Re₃Se₂Te₄ [P6̄m2]
functional: r2SCAN+rVV10
electronic density of states near the Fermi level (within about 0.2 eV): 0.492 states/eV per atom
spin polarization ratio near the Fermi energy: 71.38 %
maximum local spin moment: 0.904 Bohr magnetons

Nb₂CoAl₃ [R3̄m]
functional: LAK
electronic density of states near the Fermi level (within about 0.2 eV): 0.758 states/eV per atom

Ag2AuAl [P4/mmm]
functional: r²SCAN
electronic density of states near the Fermi level (within about 0.2 eV): 0.300 states/eV per atom
average Fermi velocity: 9.372 10⁵ m/s
Voigt–Reuss–Hill shear modulus: 30.64 GPa
VRH Young's modulus: 84.57 GPa
elastic stiffness constant C11: 177.6 GPa
elastic stiffness constant C12: 78.50 GPa

NiCo₃Ge₃Si [R3]
functional: HSE
electronic density of states near the Fermi level (within about 0.2 eV): 0.289 states/eV per atom

Ca₂AgHgAs₂ [P6̄m2], lattice parameters set to Ca₂AgAuAs₂ values
functional: AM05
electronic density of states near the Fermi level (within about 0.2 eV): 0.499 states/eV per atom

Sc₂Ru₆B [Fm3̄m]
functional: GGA-PBEsol
electronic density of states near the Fermi level (within about 0.2 eV): 1.344 states/eV per atom

PtV₂S₆ [C2/m], +2% strain along the [010] axis, no transverse cell relaxation
functional: HSE06+D3(BJ)
electronic density of states near the Fermi level (within about 0.2 eV): 0.145 states/eV per atom

CoNi₂Si₄ [R3̄m]
functional: GGA-PBEsol
electronic density of states near the Fermi level (within about 0.2 eV): 0.387 states/eV per atom